First-principles data

| Formula | System | Method | Remark | Result |
|---|---|---|---|---|
| hydroxylated α-Al2O3(0001) (15.3 bridging OH/nm²) | N atom (bonded to 3 C and Al) of intact adsorbed AlH3(NMe3), coverage 0.73 per nm² | PBEsol ΔSCF on r2SCAN+rVV10 geometries | its lab check passed, but had no case like this | core-level N 1s binding energy (from the vacuum level of the adsorbate-free surface, calibrated to one measured line) 405.06 eV |
| interstitial hydrogen near the HfO2/Ge(001) heterointerface | 0.4 Å into the Ge from interface 2, the lower (001) face of Ge against HfO2, bonded to 1 O at charge +1, bonded to 1 O at charge -1 | HSE | one site in one model; one charge is only metastable; includes a wider rearrangement of the stack; the H stays a proton, with its electrons on the stack's own atoms; its depth differs with its charge; this method missed its lab check | transition level above valence band of Ge (+1/-1) 1.00 eV; transition level below conduction band of Ge (+1/-1) -0.34 eV; transition level above valence band of amorphous HfO2 (+1/-1) 2.80 eV; transition level below conduction band of amorphous HfO2 (+1/-1) 2.76 eV |